PBEsol gives La<sub>2</sub>TiZnAs<sub>2</sub>O<sub>2</sub> in P-4m2, No. 115 an elastic constant C33 of 111.0 GPa, an elastic constant C44 of 36.85 GPa, a Poisson's ratio (Hill average) of 0.275, a longitudinal speed of sound in a polycrystal of 4.734 km/s, a transverse speed of sound in a polycrystal of 2.637 km/s and an elastic Debye temperature of 330.0 K.

PBEsol predicts that Sc<sub>4</sub>RhAg<sub>3</sub> in P4/mmm, No. 123 has a density of states within about 0.2 eV of the Fermi level of 0.876 states/eV per atom.

CHGNet 0.3.0 (machine-learned potential) gives NiVO<sub>4</sub> in Imma, No. 74 ((001) in-plane biaxial strain of +1.2%) a volume of 10.5 Å³ per atom.

PET-OMat-S (machine-learned potential) gives Zr3Pt2Si4 in C2/m (remark: without LO-TO splitting) a highest zone-center phonon frequency of 452 cm⁻¹.

LDA predicts that CaRhBr<sub>6</sub> in R-3, No. 148 has a density of states within about 0.2 eV of the Fermi level of 0.774 states/eV per atom.

HSE06 gives TiCu4Cd in F-43m a volume of 13.9 Å³ per atom.

PBEsol predicts that K<sub>2</sub>SrSb<sub>2</sub>O<sub>7</sub> in I4/mmm, No. 139 has a hole mass (harmonic mean over directions) of 2.084 m_e, a shear modulus (Hill average) of 54.51 GPa, a Young's modulus (Hill average) of 137.1 GPa, an elastic constant C11 of 241.5 GPa and an elastic constant C12 of 43.47 GPa.

HSE06 gives MnPt<sub>4</sub>Zn in P4/mmm, No. 123 (remark: not the ground state) a calculated band gap of 0.00 eV.